Simulation summary

- (CH₃)₂NNH₂* dissociation to CH₃N(CH₂)NH₂* + H* on CO/Ru(0001) with 9.8 CO species/nm², periodic surface cell of 1.02 square nanometres: harmonic transition-state theory on r²SCAN+rVV10//rev-vdW-DF2 (remark: the same calculation in rev-vdW-DF2 missed its lab check on clean surfaces' barriers; the layer rearranges into a higher form than its reference, and a lower one may exist; may be too fast, as any rise to the separated fragments isn't counted) log10 of the forward rate constant in s⁻¹ (200 °C) 6.9, log10 of the forward rate constant in s⁻¹ (300 °C) 8.0, log10 of the forward rate constant in s⁻¹ (400 °C) 8.7
- m-hafnium(IV) oxide, (V(O) + Zr(Hf)) complex, charge +1, spin 1/2, on the O site with 3 Hf at a mean 2.08 Å, about C1 symmetry, nucleus: Hf with 7 O at 2.05 to 2.25 Å, 3.4 Å from the atom with the most spin: HSE net spin on the atom (in its Voronoi cell) 0.004 electrons, net d spin on the atom (in its PAW sphere) 0.004 electrons
- silanol-bearing (4.9 single SiOH per nm²) α-cristobalite SiO₂(101) given 4.9 HCl per nm², one impact of a neutral 25 eV Ar atom, perpendicular incidence, aimed 0.1 Å off the highest Si atom, path 1.42 Å from Cl (2.3 Å above the top) and 0.07 Å from H (0.8 Å above the top), substrate at 0 K, depths from the host's highest atom, positive downward, negative above: r²SCAN molecular dynamics (remark: the total energy wasn't well conserved; one trajectory, not a mean) gain in potential energy (at 484.3 fs) 3.99 eV
- monoclinic zirconium(IV) oxide, point defect Pb(Zr), total magnetic moment 0 μB for q = 0 and 1 μB for q = -1: r²SCAN (remark: one charge is never the lowest (negative U); such energies were too low in their lab check) vertical emission energy if radiative (electron capture at charge 0) 0.66 eV, vertical photoionization energy (electron release from charge -1) 2.68 eV
- HCOOH* → HCOO* + H* on Mo(321) precovered with 5.4 I/nm², periodic surface cell of 1.11 square nanometres: r²SCAN+rVV10//rev-vdW-DF2 (remark: the same calculation in rev-vdW-DF2 missed its lab check on clean surfaces' barriers; the layer rearranges into a higher form than its reference, and a lower one may exist) activation barrier from the adsorbed reactant 0.40 eV, reverse activation barrier from the separately adsorbed products 1.62 eV